Zr in P63/mmc, Zn hopping between interstitial positions; optB86b-vdW on r2SCAN geometries (remark: the same calculation in r2SCAN missed its lab check; a lower path may be missing); maximum saddle-point energy along the path, referenced to the guest atom on a substitutional site: 2.14 eV